Crystal & Space group & Case & Theory & Remark & Result \\
\hline
ordered IrIn0.2Ga0.8 (110) & P4/mmm, No. 123 & t_film = 8.5 Å & vdW-DF2 & - & density of states within about 0.2 eV of the Fermi energy 0.492 states/eV per atom \\
BaO4 (100) & C2/c, No. 15 & t_film = 4.9 Å & DFT (PBEsol) & - & density of states within about 0.2 eV of the Fermi energy 1.108 states/eV per atom \\
LaIrGe2 (001) & Cmcm, No. 63 & t_film = 4.4 Å & DFT (PBEsol) & - & density of states within about 0.2 eV of the Fermi energy 0.642 states/eV per atom \\
Ba6Au2Al (100) & Fmmm, No. 69 & t_film = 8.5 Å & DFT (PBEsol) & - & density of states within about 0.2 eV of the Fermi energy 1.028 states/eV per atom \\
BaCu2Si & Pmmn, No. 59 & - & vdW-DF-cx & - & density of states within about 0.2 eV of the Fermi energy 0.395 states/eV per atom \\
Nb2VWC3 & R3m & - & BEEF-vdW & - & density of states within about 0.2 eV of the Fermi energy 0.347 states/eV per atom \\
TaNbMnB4 (010) & Imm2, No. 44 & t_film = 6.4 Å & HSE06 hybrid DFT & - & density of states within about 0.2 eV of the Fermi energy 0.254 states/eV per atom; spin polarisation of the electronic states near the Fermi level 26.55 %; largest on-site spin moment 3.802 μ_B \\
SrScPt2Zn & I-4m2 & - & r2SCAN meta-GGA & - & density of states within about 0.2 eV of the Fermi energy 0.489 states/eV per atom \\
Mg3Y3PtPd2 & P-62m, No. 189 & - & r2SCAN+SOC & - & density of states within about 0.2 eV of the Fermi energy 0.683 states/eV per atom \\
RhCo4 (10-11) & R-3m, No. 166 & t_film = 4.4 Å & optB88-vdW & - & density of states within about 0.2 eV of the Fermi energy 1.390 states/eV per atom; spin polarisation of the electronic states near the Fermi level -51.69 %; largest on-site spin moment 1.919 μ_B \\
HfCoNiIn & F-43m, No. 216 & - & AM05 & - & density of states within about 0.2 eV of the Fermi energy 0.839 states/eV per atom; average Fermi velocity 3.220 10⁵ m/s; largest on-site spin moment 0.000 μ_B \\
Ca4La2As3O2 (101) & I4/mmm, No. 139 & t_film = 4.4 Å & DFT (PBEsol) & - & density of states within about 0.2 eV of the Fermi energy 0.731 states/eV per atom \\
Ca3PdNi & P21/m, No. 11 & - & r2SCAN meta-GGA & - & density of states within about 0.2 eV of the Fermi energy 0.493 states/eV per atom \\
MoRuAl4 & Cmmm & (100) surface, 9.0 Å film & DFT (PBEsol) & - & density of states within about 0.2 eV of the Fermi energy 0.882 states/eV per atom \\
MoIr2 (101) & I41/amd, No. 141 & t_film = 7.6 Å & r2SCAN+SOC & - & density of states within about 0.2 eV of the Fermi energy 0.969 states/eV per atom \\
Y2PdCuAl4 (010) & Amm2, No. 38 & t_film = 6.4 Å & AM05 & - & density of states within about 0.2 eV of the Fermi energy 0.787 states/eV per atom \\
Sc4AgZn & P4/mmm & (110) surface, 4.6 Å film & DFT-LDA & - & density of states within about 0.2 eV of the Fermi energy 1.324 states/eV per atom \\
TaW2Mo8 & C2/m & (110) surface, 4.1 Å film & HSE06 hybrid DFT & - & density of states within about 0.2 eV of the Fermi energy 0.561 states/eV per atom \\
Nb6MoRu & I4/mmm & (100) surface, 11.3 Å film & vdW-DF3-opt1 & - & density of states within about 0.2 eV of the Fermi energy 0.935 states/eV per atom \\
TiVAs & P4/nmm, No. 129 & - & DFT-LDA & - & density of states within about 0.2 eV of the Fermi energy 0.840 states/eV per atom \\
Ta4WCr & P4/mmm, No. 123 & - & DFT (PBEsol) & - & density of states within about 0.2 eV of the Fermi energy 1.036 states/eV per atom \\
MoRh4 (110) & I4/m, No. 87 & t_film = 8.5 Å & DFT (PBEsol) & - & density of states within about 0.2 eV of the Fermi energy 1.265 states/eV per atom \\
HfTi2N2 (100) & Immm, No. 71 & t_film = 7.7 Å & r2SCAN+D3(BJ)-ATM+SOC & - & density of states within about 0.2 eV of the Fermi energy 0.796 states/eV per atom \\
LaYAg2 (110) & P4/mmm, No. 123 & t_film = 10.3 Å & r2SCAN meta-GGA & - & density of states within about 0.2 eV of the Fermi energy 0.961 states/eV per atom \\
CaZn3Ge2 (100) & C2/m, No. 12 & t_film = 14.4 Å & vdW-DF2 & - & density of states within about 0.2 eV of the Fermi energy 0.326 states/eV per atom \\
NpPd2Ge2 (100) & I4/mmm, No. 139 & t_film = 6.2 Å & mBEEF & - & density of states within about 0.2 eV of the Fermi energy 0.788 states/eV per atom; spin polarisation of the electronic states near the Fermi level 34.79 %; largest on-site spin moment 4.227 μ_B \\
ordered SrMg0.5Zn0.5 & R3m, No. 160 & - & DFT (PBEsol) & - & density of states within about 0.2 eV of the Fermi energy 1.037 states/eV per atom; average Fermi velocity 3.631 10⁵ m/s \\
CoNi2Sn4 (001) & C2/m, No. 12 & t_film = 5.0 Å & HSE06 hybrid DFT & doubtful & density of states within about 0.2 eV of the Fermi energy 0.440 states/eV per atom \\
MgCoZn12 (110) & C2/m, No. 12 & t_film = 11.7 Å & BEEF-vdW & - & density of states within about 0.2 eV of the Fermi energy 0.328 states/eV per atom \\
MgRuGa2 (010) & P21/c, No. 14 & t_film = 3.7 Å & r2SCAN meta-GGA & - & density of states within about 0.2 eV of the Fermi energy 0.559 states/eV per atom \\
Ti3Ga2N (001) & P4132, No. 213 & t_film = 6.8 Å & DFT (PBEsol) & - & density of states within about 0.2 eV of the Fermi energy 0.746 states/eV per atom \\
ScPtGaAl & - & slab cut parallel to the (110) plane, thickness t ≈ 12 Å (ordered-cell indices) & r2SCAN meta-GGA & - & density of states within about 0.2 eV of the Fermi energy 0.496 states/eV per atom \\